First-principles data

compound	space group	case	functional	remark	result
ZnCdSSe	P3m1, no. 156	(0001) in-plane biaxial strain of +1%	Stillinger-Weber (force field)	without LO-TO splitting	highest Γ-point phonon frequency 418 cm^-1
LaMnCoGe2	I-4m2	-	PET-OMat-S (machine-learned potential)	not the ground state	formation energy -0.53 eV atom⁻¹